Calculated properties

DFT-r2SCAN predicts that cubic CoSi in P2$_{1}$3, #198 (B20 structure, tension along [111], transverse stresses relaxed) has a strain energy at 30% tensile strain of 459.4 meV atom⁻¹.
DFT-r2SCAN gives tetragonal SiO$_{2}$ in P4$_{1}$2$_{1}$2, #92 (low-cristobalite structure, pulled along [100], all other stress components zero) a strain energy at 8.8% tensile strain of 19.0 meV atom⁻¹, a strain energy at 9.1% tensile strain of 20.6 meV atom⁻¹, a strain energy at 9.4% tensile strain of 22.5 meV atom⁻¹, a strain energy at 10% tensile strain of 26.6 meV atom⁻¹, a strain energy at 12.5% tensile strain of 48.3 meV atom⁻¹ and a strain energy at 15% tensile strain of 78.4 meV atom⁻¹.